DFT results

Calculations on the reaction MoHCp(CO)3(g) + 3/4 CH3OH(g) → Mo(s) + CpH(g) + 3/8 CH2CHCCH(g) + 3/2 CO2(g) + 3/4 HCHO(g) with ωB97M(2) with measured sublimation enthalpies (remark: the same calculation in ωB97M-V missed its lab check) yield a change in enthalpy on reaction, ΔH, at 298 K of 0.94 eV.